Calculated properties

We ran RPBE//rev-vdW-DF2 on the elementary step (CH₃)₂NNH₂* → CH₃N(CH₂)NH₂* + H* on (CH₃)₃CN-covered Mo(110) with 2.9 preadsorbed (CH₃)₃CN per nm² (1.75 nm² cell) (remark: any barrier to entering the layer is left out) and found that its energy of the transition state relative to the gas-phase reactant is 2.01 eV. We ran rev-vdW-DF2 on the reaction N2H4* → 2 NH2* on Ru(10-15) precovered with 2.4 Me-amd per nm² (1.69 nm² cell, Me-amd: N,N'-dimethylacetamidinate) (remark: this method missed its lab check on clean surfaces' barriers; any barrier to entering the layer is left out) and found that its energy of the transition state relative to the gas-phase reactant is -1.10 eV. We ran RPBE//rev-vdW-DF2 on the reaction Rh(C2H4)2(acac)* → Rh(C2H4)2* + acac* on Rh(111) precovered with 15.9 Zn per nm² (1.57 nm² cell, acac: acetylacetonate) (remark: DFT didn't follow the whole path) and found that its energy of the transition state relative to the gas-phase reactant is 2.28 eV.